Simulation summary

At the rev-vdW-DF2 level, GaAl3N4 in P63mc shows a formation energy of -1.31 eV per atom.

According to revTPSS, CMoTa in #129 has a formation energy of -0.47 eV per atom.

According to HSE06 hybrid DFT, B₄Ba₂Se₁₃ in #14 has a formation energy of -0.66 eV per atom.

At the r²SCAN+D4 level, WTe2S2O15 in Cc shows a formation energy of -1.30 eV per atom.

In experiments on VO(PO4) (phase not stated), the formation enthalpy is -1658.5 kJ/mol (298 K). According to r²SCAN+D4, vanadium oxyphosphate in #85 has a formation energy of -2.47 eV per atom.

At the r2SCAN meta-GGA level, Be₇CuZn₄ in #166 shows a formation energy of -0.01 eV per atom.

At the r2SCAN meta-GGA level, AgO₃Pa in #167 shows a formation energy of -2.73 eV per atom.

At the r2SCAN meta-GGA level, BeMgNaScSe₅Zn in #6 shows a formation energy of -1.33 eV per atom.

At the HSEsol level, Ag₁₆In₁₆S₁₅Se₁₆Te in #1 shows a formation energy of -0.53 eV per atom.

When SiO2 (alpha quartz, P3121) is measured, the formation enthalpy is -910.94 kJ/mol. According to r²SCAN+rVV10, moganite (silicon dioxide) has a formation energy of -3.05 eV per atom.

At the r2SCAN meta-GGA level, LuScAl2O6 in Pmc21 shows a formation energy of -3.58 eV per atom.

According to r²SCAN+rVV10, Bi2SF4 in Cmcm has a formation energy of -2.08 eV per atom.

At the r2SCAN meta-GGA level, BCCa₂N in #63 shows a formation energy of -0.82 eV per atom.

According to r2SCAN meta-GGA, Ag₃Al₄BiO₁₂ in #204 has a formation energy of -1.85 eV per atom.

At the r2SCAN meta-GGA level, Ti9Fe4Ir3Bi2 in P4mm shows a formation energy of -0.46 eV per atom.

According to r2SCAN meta-GGA, AlCuLaLi in #216 has a formation energy of -0.26 eV per atom.

According to r2SCAN meta-GGA, Be₃MgN₄Si in #11 has a formation energy of -1.20 eV per atom.

According to r2SCAN meta-GGA, Ba2In2O5 in Pbam has a formation energy of -2.30 eV per atom.

Experimentally, SiC (cubic, beta, F-43m) has a formation enthalpy of -65.3 kJ/mol (298.15 K). According to HSE06 hybrid DFT, carborundum in #36 has a formation energy of -0.19 eV per atom.

According to r2SCAN meta-GGA, CaNa₂Ni in #63 has a formation energy of 0.00 eV per atom.

At the r²SCAN+rVV10 level, lithium hexafluorostannate in #162 shows a formation energy of -3.04 eV per atom.

At the r2SCAN meta-GGA level, OSn₂Ti₆ in #139 shows a formation energy of -0.88 eV per atom.

At the r²SCAN+rVV10 level, In₂Ru₃Sb₅ in #139 shows a formation energy of -0.20 eV per atom.

At the HSE06+D3 level, ClNbS₃Se₂W₂ in #6 shows a formation energy of -0.97 eV per atom.